Calculated properties

With r²SCAN, we obtain for ScCoNiGe₂(100) surface [No. 119] (film thickness 7.6 Å) (remark: doubtful) a workfunction of 4.16 eV.
With GGA-PBEsol, we obtain for a (110) film of Cs2RbScF6 (about 13 Å thick (on the ordered crystal's own axes), with H for the outermost F) an electron affinity χ of 1.45 eV.
Calculations on Sb incorporated on the Cu sublattice in T′-lanthanum cuprate [No. 139] (1 out of 5) with GGA-PBEsol (remark: doubtful: the average over energy may be far from the value at the Fermi level itself, and can even change the other way) yield a density of states N(E) averaged over approximately EF ± 0.4 eV of 0.106 states/eV per atom.
Calculations on RuNi₈(110) surface [No. 139] (film thickness 10.5 Å) with GGA-PBEsol yield a density of states N(E) averaged over approximately EF ± 0.2 eV of 1.657 states/eV per atom, a spin polarisation in the vicinity of the Fermi level of -26.32 % and a maximum spin magnetic moment on a single atom of 0.693 μ_B.
With HSE, we obtain for a neutral Cs vacancy defect in CsCuS [No. 63] (36-atom supercell) (remark: doubtful: the k-mesh, or the interpolation on it, may be too coarse) a theoretical maximum gap around the Fermi energy of 2.564 eV.
Calculations on CoPt(001) surface [No. 129] (film thickness 14.4 Å) with GGA-PBEsol yield a density of states N(E) averaged over approximately EF ± 0.2 eV of 1.111 states/eV per atom, a spin polarisation in the vicinity of the Fermi level of -50.86 % and a maximum spin magnetic moment on a single atom of 1.882 μ_B.
With GGA-PBEsol, we obtain for Re substituting for Ta in wolframite-type ScTaO4 [P2/c] (1 in 4) a substitution energy of 5.81 eV.
Calculations on a neutral Ba vacancy defect (site 2 of 2) in Ba₂BiNbO₆ [No. 146] (30-site supercell, all Δμ = 0 relative to the elemental phases) with r²SCAN yield a formation energy E_f of 6.81 eV.